Calculated properties

- B2 TiRu (space group Pm-3m, no. 221), Y at the Ru position (Y_Ru), 1 of 16 replaced: HSE06 substitution energy 5.69 eV
- orthorhombic Cs2AgAuCl4F2 (space group Fmmm, no. 69): PBEsol (remark: doubtful: two programs disagree under PBEsol) conduction-band effective mass 0.30 mₑ
- LaZnSi (space group I41md), (110) surface, 7.5 Å film: HSE06 near-Fermi-level density of states (DOS, window half-width ≈ 0.2 eV) 0.427 states/eV per atom
- CsThS2F (space group P21/m): PET-MAD-S 1.6 (machine-learned potential) cell volume per atom 32.0 Å³/atom
- Ta2Mn (space group I4/mmm), neutral Mn vacancy, 27-atom cell: HSE06 near-Fermi-level density of states (DOS, window half-width ≈ 0.4 eV) 0.358 states/eV per atom
- tetragonal Rb2NiBr5 (100) (space group I4mm, no. 107), slab thickness = 14.9 Å: r2SCAN ionisation energy 6.46 eV
- orthorhombic Co6GaAl5 (space group Cmmm, no. 65), neutral vacancy on the Co sublattice (V_Co) (next to 6 Al and 2 Ga), 36-atom cell, μi = μi(pure element): HSE06 (remark: doubtful: it includes the strain energy of another functional's geometry) formation energy E_f 0.78 eV
- cubic NaRhF6 (space group Fm-3m, no. 225): PBEsol (remark: doubtful: the average over energy may be far from the value at the Fermi level itself, and can even change the other way) near-Fermi-level density of states (DOS, window half-width ≈ 0.4 eV) 0.532 states/eV per atom
- Cu2CdGeSSe3 (space group Cm): r2SCAN ΔHf -0.45 eV atom⁻¹
- tetragonal Rh2InSi (space group P4/mmm, no. 123): OFR2 near-Fermi-level density of states (DOS, window half-width ≈ 0.4 eV) 0.324 states/eV per atom
- hexagonal Nb5Si3 (space group P6_3/mcm, no. 193): LDA near-Fermi-level density of states (DOS, window half-width ≈ 0.4 eV) 0.714 states/eV per atom
- trigonal AlIn2B3P3Sb3 (space group P31m, no. 157): r2SCAN+D3(BJ) cell volume per atom 20.6 Å³/atom